DFT results

amorphous Ga-Zn mixed oxide with a molar Ga-to-Zn ratio of 2:1, Ga atom (bonded to 4 O; 2.42 Å from the defect) at an O vacancy with two H 3.4 and 5.8 Å away (charge +2; as one H on metal and a hydroxyl; the missing O was bonded to 2 Ga and 1 Zn; the metals nearest to the vacant site are Ga at 1.7 Å, Ga at 2.0 Å, Zn at 2.2 Å, Ga at 3.3 Å and Zn at 3.4 Å) / HSE06 on r2SCAN geometries (remark: such values missed their lab check; a learned potential made the glass; includes a lasting rearrangement of the glass) / gallium-71 quadrupolar coupling C_Q 18.3 MHz
amorphous In-Ga mixed oxide with a molar In-to-Ga ratio of 1:5, Ga atom (bonded to 4 O; 2.77 Å from the defect) at interstitial H (charge +1; as a hydroxyl; nearest metals Ga at 2.3 Å, In at 2.4 Å, Ga at 2.5 Å, In at 2.7 Å and Ga at 2.8 Å) / LAK on r2SCAN geometries (remark: such values missed their lab check; a learned potential made the glass) / gallium-71 quadrupolar coupling C_Q 21.4 MHz
amorphous Ga2O3, Ga atom (bonded to 6 O; to 4 O without the defect; 3.91 Å from the defect) at an O vacancy (charge +2; the missing O was bonded to 3 Ga; nearest metals Ga at 1.6 Å, Ga at 2.5 Å, Ga at 2.7 Å, Ga at 3.2 Å and Ga at 3.3 Å) / LAK on r2SCAN geometries (remark: such values missed their lab check; a learned potential made the glass) / gallium-71 quadrupolar coupling C_Q 14.6 MHz
amorphous Ga-Zn mixed oxide with a molar Ga-to-Zn ratio of 5:1, Ga atom (bonded to 5 O; 3.09 Å from the defect) at an O vacancy (charge 0; the missing O was bonded to 3 Ga; nearest metals Ga at 1.2 Å, Ga at 1.7 Å, Ga at 2.6 Å, Ga at 3.1 Å and Ga at 3.1 Å) / HSE06 on r2SCAN geometries (remark: such values missed their lab check; a learned potential made the glass; includes a lasting rearrangement of the glass) / gallium-71 quadrupolar coupling C_Q 22.7 MHz
amorphous multicomponent oxide with In, Ga and Zn cations in a mole ratio of 2:3:1, Ga atom (with a share of the trapped electrons; neighbours O at 1.88, 1.89, 2.12 and 2.14 Å; nearest metal In at 2.71 Å; 1.95 Å from the defect) at an O vacancy (charge 0; the missing O was bonded to 2 In and 2 Ga; nearest metals In at 1.9 Å, Ga at 1.9 Å, Ga at 2.4 Å, In at 2.4 Å and In at 3.6 Å) / DFT-r2SCAN (remark: such values missed their lab check; a learned potential made the glass) / gallium-71 quadrupolar coupling C_Q -18.9 MHz / asymmetry parameter η of the electric field gradient tensor 0.69
amorphous Ga-Zn mixed oxide with a molar Ga-to-Zn ratio of 1:1, Ga atom (bonded to 4 O; 2.50 Å from the defect) at an O vacancy (charge +2; the missing O was bonded to 2 Ga and 1 Zn; nearest metals Zn at 2.1 Å, Ga at 2.1 Å, Ga at 2.5 Å, Ga at 3.1 Å and Ga at 3.7 Å) / HSE06 on r2SCAN geometries (remark: such values missed their lab check; a learned potential made the glass; includes a lasting rearrangement of the glass) / gallium-71 quadrupolar coupling C_Q 51.0 MHz
amorphous multicomponent oxide with In, Ga and Zn cations in a mole ratio of 1:3:2, Ga atom (bonded to 5 O; to 4 O without the defect; 3.80 Å from the defect) at an O vacancy with one H 3.6 Å away (charge -1; as H on metal; the missing O was bonded to 1 Ga and 3 Zn; the metals nearest to the vacant site are Zn at 1.2 Å, Ga at 1.6 Å, Zn at 2.4 Å, Ga at 3.0 Å and Ga at 3.5 Å) / HSE06 on r2SCAN geometries (remark: such values missed their lab check; a learned potential made the glass; metals trap two of the electrons, and in HSE06 such forms are almost never as stable as charge +1) / gallium-71 quadrupolar coupling C_Q -23.6 MHz
amorphous In-Ga oxide (In:Ga = 1:2), Ga atom (bonded to 5 O; 3.43 Å from the defect) at an O vacancy holding two H (charge 0; as two H on metals; the missing O was bonded to 1 In and 2 Ga; nearest metals Ga at 2.0 Å, Ga at 2.2 Å, In at 2.3 Å, Ga at 2.8 Å and Ga at 3.5 Å) / LAK on r2SCAN geometries (remark: such values missed their lab check; a learned potential made the glass; the sign means little, as η is near 1) / gallium-71 quadrupolar coupling C_Q -22.5 MHz
amorphous multicomponent oxide with In, Ga and Zn cations in a mole ratio of 1:4:1, Ga atom (bonded to 4 O; 3.36 Å from the defect) at interstitial H (charge -1; as H on metal; nearest metals Ga at 1.7 Å, Zn at 1.9 Å, Ga at 2.5 Å, Ga at 2.6 Å and Ga at 3.2 Å) / DFT-r2SCAN (remark: such values missed their lab check; a learned potential made the glass; usually not the lowest form at this charge) / gallium-71 quadrupolar coupling C_Q -17.7 MHz / asymmetry parameter η of the electric field gradient tensor 0.45